Formula; Symmetry; System; Functional; Formation energy [eV per atom]
triclinic GdYF6; No. 2; -; DFT (r2SCAN); -4.43
monoclinic SrOsSiO5; No. 15; -; DFT (r2SCAN); -2.39
monoclinic Rb7O2F3; No. 12; spin-paired calculation; r2SCAN+rVV10; -1.93
triclinic RbNaCrN2; No. 2; -; DFT (r2SCAN); -0.43